Q³ α-cristobalite SiO2(101) surface (4.9 SiOH nm⁻²), band of the rock of CH3 bonded to C (the highest in wavenumber of 3 such; one mode per cell) at the reacting site after the step O-SiMe3* + AlMe2(OiPr) → O-AlMe(OiPr)* + SiMe4 (earlier: SiMe3(NMe2) binds at O-H and loses NMe2 as HNMe2), cell area 1.6 nm²
functional: rev-vdW-DF2
remark: not checked against measurements; the product may have lower forms
infrared intensity (per cell, field normal to the surface): 3.9 km/mol